We ran LAK on Nd2CuO4-type PdLa$_{2}$O$_{4}$ (structure optimized with r2SCAN) (remark: it has a gap, or nearly one, in some functional, so may be no metal) and found that its mean Fermi velocity v$_{F}$ is 3.95 ×10⁵ m/s. When the first intermediate (INT1) of the Si(OH)F$_{2}$-OSiH$_{3}$ + HF$_{2}$⁻ reaction in water (Si–O bond cleavage, cluster model of SiO$_{2}$) (2 further explicit waters, etchant at 1 mol/L, associative path; at this point: adduct) is calculated with B3LYP-D4/C-PCM, the Si–O(leaving group) distance is 1.655 Å. We ran r2SCAN with HSE06 band edges on interstitial F in wurtzite ZnO (P63mc) (with the pure elements as reservoirs) (remark: a lower state may be missing; not checked against measurements) and found that its formation energy with the Fermi level at midgap is -0.18 eV and its preferred defect charge q with the electron chemical potential at mid-gap is -1 e. When Bi(HO$_{2}$)(OH)(H$_{2}$O)$_{3}$⁺ (aq) (roughly square pyramidal, singlet, ligand bound by 1 O, protonated at O; ligand, in any protonation state: peroxide) is calculated with B3LYP-D4/C-PCM with 12 explicit outer waters, the average distance from bismuth to the oxygen donor atoms of the ligand is 2.231 Å, the mean Bi–OH bond distance is 2.143 Å, the ⟨r(Bi–OH2)⟩ is 2.521 Å, the count of donated hydrogen bonds to outer-sphere water is 8 and the number of H-bonds accepted by the solute from the outer waters is 5. We ran HSE06 on Sn on Si's site next to Zn on Si's site in diamond cubic Si (Fd-3m) (charge -1, spin 1/2, about C3v symmetry, nucleus: Si with 1 Zn at 2.33 Å and 3 Si at 2.33 to 2.35 Å, 3.83 Å from the atom with the most spin, mean of 3 alike) (remark: the isotropic part lacks core polarization) and found that its isotropic HFCC of ²⁹Si is -8.06 MHz and its axial component b of the ²⁹Si hyperfine tensor (A∥ = a + 2b) is -3.34 MHz. When the etch step *Hf + *OH + HF(g) → *Hf-F + H2O(g) (HF turning OH into H2O) on hydroxylated ($\bar{1}$11)-oriented monoclinic HfO$_{2}$ bearing 2.3 terminal hydroxyls and 2.3 bridging hydroxyls (OH) per nm² (A = 1.31 nm² per surface cell) is calculated with r2SCAN+rVV10 (remark: the saddle covers only a later part of the step), the Hf-F separation at the saddle point (bond formed in the reaction) is 2.76 Å, the O-H separation at the saddle point (bond formed in the reaction) is 0.97 Å, the interatomic F-H distance in the activated complex (bond cleaved by the reaction) is 2.27 Å, the interatomic O-Hf distance in the activated complex (bond cleaved by the reaction) is 2.23 Å and the ω$_{imag}$ at the TS, lower bound on its absolute value is 85 cm⁻¹. We ran ωB97M-V/C-PCM//B3LYP-D4 on the aqueous cleavage of the Si-O bond of Si(OH)2-O in the ring Si(OH)2O(SiH2O) (a cluster model of strained SiO2) by water (associative reaction in pure water with 3 more waters included explicitly) (remark: this method missed its lab check; in ωB97M-V/SMD it lies below a neighboring minimum, so is no barrier from that side) and found that its free energy of the hydrogen-transfer transition state TS2 with respect to the isolated reactants at 25 °C is 17.0 kJ mol⁻¹. We ran r2SCAN on Al-site Ru in α-Al$_{2}$O$_{3}$ (R$\bar{3}$c, No. 167) (N↑ − N↓ equivalent to 2 μB at q = +1 and 1 μB at q = 0) (remark: such barriers missed their lab check, and real ones can be far lower) and found that its Marcus barrier for hole capture in charge state 0 is 0.37 eV. We ran scalar-relativistic ωB97M-V on an isolated neutral O–Sr atom pair (zero of energy at infinitely separated atoms, lowest electronic state obtained) (remark: not checked against measurements) and found that its E$_{int}$ at R = 1.6 Å is -2.433 eV. When the reaction CH3C* → CH2C* + H* on Si-terminated PtSi(011) (axes b < a < c) is calculated with harmonic transition-state theory on RPBE//rev-vdW-DF2 (remark: the surface itself rearranges), the log10 of the forward rate coefficient in s⁻¹ at 200 °C is 4.1, the log10 of the forward rate coefficient in s⁻¹ at 300 °C is 5.6, the log10 of the forward rate coefficient in s⁻¹ at 400 °C is 6.7 and the log₁₀(k_−1/s⁻¹), reverse step, per site with θ = 1 for each reacting adsorbate, T = 300 °C is 2.4. We ran r2SCAN on Al-site Cu in AlAs and found that its nearest-neighbour Cu–As distance, charge state -1 is 2.39 Å, its Cu displacement from the ideal lattice site, charge state -1 is 0.02 Å, its nearest-neighbour Cu–As distance, charge state -2 is 2.37 Å and its Cu displacement from the ideal lattice site, charge state -2 is 0.00 Å. When a free-standing rutile (P42/mnm) TiO$_{2}$(001) slab with 10 cation layers (2×2 in-plane cell, uptake of 4 NH$_{3}$ per face per 84 Å²) is calculated with r2SCAN+rVV10 (remark: not checked against measurements), the average nearest-neighbour bond length in cation plane 1 counted inwards from the surface (mean of upper and lower faces) is 1.869 Å, the average nearest-neighbour bond length in cation plane 2 counted inwards from the surface (mean of upper and lower faces) is 1.927 Å, the average nearest-neighbour bond length in cation plane 3 counted inwards from the surface (mean of upper and lower faces) is 1.932 Å, the average nearest-neighbour bond length in cation plane 4 counted inwards from the surface (mean of upper and lower faces) is 1.941 Å and the average nearest-neighbour bond length in cation plane 5 counted inwards from the surface (mean of upper and lower faces) is 1.941 Å. When a C atom (in CO; bonded to O, and to 3 Rh of the surface; one of 2 alike) of reacted dicobalt hexacarbonyl tert-butylacetylene (split into C10H10Co2O4 (on Rh) and 2 × CO (on Rh)) on adsorbate-free Rh(111) (surface concentration Γ = 1.01 nm⁻²) is calculated with r2SCAN+rVV10 (remark: other products may be lower), the d_C-O is 1.18 Å, the min. C-Rh bond length (to surface) is 2.03 Å, the maximum bond length r$_{max}$(C–Rh_surf) is 2.12 Å and the Δz above the uppermost heavy atom of the adsorbate-free surface is 1.5 Å. When the aqueous cleavage of the Si-N bond of Si(NHSiH3)F2-NHSiH3 (a cluster model of silicon nitride) by water (helped by H3PO4) (3 further explicit waters, etchant at 1 mol/L, associative path) is calculated with ωB97M-V/SMD//B3LYP-D4 (remark: this method missed its lab check; ωB97M-V's Si-N barriers are far below those from measured etch rates), the activation free energy at 25 °C (largest rise from the reactants or any earlier minimum) is 64.1 kJ mol⁻¹ and the lg(k/s⁻¹) per bond from Eyring theory at 25 °C and c(etchant) = 1 mol/L is 1.6. When cleavage of hydrogen from surface-bound SiH$_{2}$N(CH$_{3}$)$_{2}$, with SiHN(CH$_{3}$)$_{2}$ and H both staying adsorbed, on NbSi$_{2}$(10$\bar{1}$2) terminated by silicon is calculated with r2SCAN+rVV10//rev-vdW-DF2 (remark: the same calculation in rev-vdW-DF2 missed its lab check), the energy barrier for the surface reaction from the adsorbed initial state is 0.37 eV. We ran BEEF-vdW on rescaled rev-vdW-DF2 geometries on Mg in place of one Ni atom in the top plane of the Ni-terminated δ-Ni2Si(100) surface (axes b < a < c) (remark: the same calculation in rev-vdW-DF2 missed its lab check on pure metals; run without spin, though it may be magnetic) and found that its E$_{segr}$ from a like site at 4.4 Å depth to this site (negative if exothermic) is -1.32 eV. We ran scalar-relativistic ωB97M-V on an isolated neutral H–Zr atom pair (lowest unrestricted SCF solution located) (remark: unlike r2SCAN's) and found that its N↑ − N↓ at 1.4 Å separation is 1 and its N↑ − N↓ at 1.5 Å separation is 1. When CsCl-type CdY (structure optimized with r2SCAN) is calculated with r2SCAN + Boltzmann transport with a constant mean free path (remark: not checked against measurements), the transverse ordinary magnetoresistance Δρ/ρ$_{0}$ (three-axis mean, B × mean free path = 100 T·nm) is 1.5 %, the transverse ordinary magnetoresistance Δρ/ρ$_{0}$ (three-axis mean, B × mean free path = 1000 T·nm) is 24 %, the longitudinal orbital magnetoresistance Δρ/ρ at Bℓ = 100 T nm, averaged over three axes is 0.35 % and the longitudinal orbital magnetoresistance Δρ/ρ at Bℓ = 1000 T nm, averaged over three axes is 6.5 %. We ran harmonic transition-state theory on optB88-vdW//rev-vdW-DF2 on the reaction AlH3(N(CH3)3)* → AlH2(N(CH3)3)* + H* on Al/Ni-terminated NiAl(110) precovered with 4.3 CO per nm² (lateral cell area: 0.94 nm²) (remark: the same calculation in rev-vdW-DF2 missed its lab check on clean surfaces' barriers; may be too fast, as any rise to the separated fragments isn't counted) and found that its log10 of the forward rate coefficient in s⁻¹ at 200 °C is 11.5, its log10 of the forward rate coefficient in s⁻¹ at 300 °C is 11.7, its log10 of the forward rate coefficient in s⁻¹ at 400 °C is 11.9 and its log10(s$_{r}$) at 300 °C, with s$_{r}$ the reactive sticking coefficient without blocking by the layer is 0.0. We ran transition-state theory on ωB97M-V//r2SCAN+rVV10 on the reaction N-H* + Mo(NtBu)2(NMe2)2 → N-Mo(NtBu)2(NMe2)* + HNMe2 (Mo(NtBu)2(NMe2)2 = bis(tert-butylimido)bis(dimethylamido)molybdenum) at a full inhibitor layer of butanal (bound by butanal → C4H8O*; 0.9 per nm²) on amorphous Si$_{3}$N$_{4}$ film surface with NH$_{2}$ and NH site densities of 4.3 and 4.3 nm⁻², respectively (in-plane cell area 1.16 nm², pressure of the gas 10 Pa) (remark: not checked against measurements; crowded by its periodic images; its edge-sharing tetrahedra may be unusually reactive; one patch of a glass that a learned potential made; the slab has a lower form; with estimated vibrations) and found that its activation energy for reaction out of the adsorbed state from the Arrhenius equation at 250 °C is 0.92 eV and its log10[k(250 °C)/s⁻¹] for the adsorbed precursor state reacting is 2.5. When F⁺ fragment ion production via e⁻ + WF$_{2}$Cl → WFCl + F⁺ + 2e⁻ in the gas phase is calculated with r2SCAN-D4//ωB97X-D3(BJ) (remark: not checked against measurements; a ground state's spin is unsure), the thermodynamic energy threshold E$_{thr}$ at 0 K is 23.52 eV. We ran r2SCAN on the Pt adatom on Pt-terminated I4/mmm Pt2Si(101) (ideal cut, lowest-energy termination) (remark: this method missed its lab check on pure metals' adatoms; this ideal face wouldn't be stable in equilibrium) and found that its migration energy along [010] is 0.48 eV, its E$_{f}$ + E$_{m}$, diffusion ∥ [010], stoichiometric, 300 °C is 1.89 eV, its migration energy E$_{m}$ for motion across [010] is 0.64 eV and its sum of formation and migration energies for diffusion across [010], stoichiometric composition at 300 °C is 2.06 eV. When the gas-phase reaction Rh(OAc)3 + NH3 → Rh(NH2)(OAc)2 + AcOH is calculated with r2SCAN-D4//PBE0-D3(BJ) (remark: not checked against measurements), the reaction enthalpy ΔH$_{r}$ at T = 298 K is 102.1 kJ mol⁻¹. We ran LDA on Ca and Hf co-doped wurtzite GaN (16.7% and 16.7% of cation sites, respectively) ((0001) film, biaxial strain ε = -2%, one quasi-random cation arrangement in a Ga$_{32}$Ca$_{8}$Hf$_{8}$N$_{48}$ cell) (remark: not checked against measurements) and found that its electromechanical coupling coefficient k_t² is 2.7 %.